Simulation summary

Crystal & Space group & Case & Functional & Remark & Ionization energy [eV] & experiment \\
\hline
Al2CS & R-3m & (11-20) surface, 6.4 Å film & rev-vdW-DF2 & - & 4.69 & - \\
Mg1 Te3 Zn2 (11$\bar{2}$0) & P3m1 & 8.7 Å film & DFT-r2SCAN & - & 5.67 & - \\
ordered Cd$_{0.5}$Hg$_{0.5}$S$_{0.5}$Se$_{0.5}$ (11$\bar{2}$0) & R3m & 4.2 Å film & DFT-PBE & - & 5.61 & - \\
B3BiAsSb & P3m1 & (11-20) surface, 3.7 Å film & DFT-PBEsol & - & 4.89 & - \\
In4Se3S & Pmn21 & sheet, 1 layer & PBE+D3(BJ) & doubtful & 6.12 & - \\
As1 Eu1 P1 Zn2 (11$\bar{2}$0) & P3m1 & 4.1 Å film & DFT-PBEsol & - & 3.40 & - \\
B1 In1 N1 P1 (11$\bar{2}$0) & R3m & 8.5 Å film & DFT-PBE & - & 4.78 & - \\
Ca1 H4 Pb1 (100) & Pmn2$_{1}$ & 9.0 Å film & DFT-r2SCAN & - & 3.37 & - \\
rock-salt MgO (110) & - & 6.0 Å film & DFT-HSE06 & - & 5.64 & MgO (Fm-3m): ionisation energy 6.7 eV (MIES) \\
Al2 N1 P1 (11$\bar{2}$0) & P3m1 & 6.9 Å film & DFT-PBEsol & - & 5.32 & - \\
Sb2 Se2 Te1 & R3m & nanosheet, 3 layers & r²SCAN+D3(BJ) & doubtful & 5.49 & - \\
O3 Pb1 S1 (010) & P2$_{1}$/m & 8.0 Å film & DFT-PBE & - & 5.94 & - \\
ordered K$_{0.4}$Na$_{0.6}$Cl (100) & I4/mmm & 8.4 Å film & DFT-PBEsol & - & 6.04 & - \\
O2 Ti1 (11$\bar{2}$0) & P6$_{2}$22 & 6.7 Å film & DFT-PBEsol & - & 6.88 & O2 Ti1 (phase not stated): ionisation energy 7.3 eV \\
Se2 Si1 (110) & I$\bar{4}$2d & 6.3 Å film & DFT (LDA) & - & 6.30 & - \\
B1 PbS (001) & - & 17.7 Å film & DFT-PBEsol & - & 4.42 & PbS (Fm-3m): ionisation energy 5 eV (photoemission threshold) \\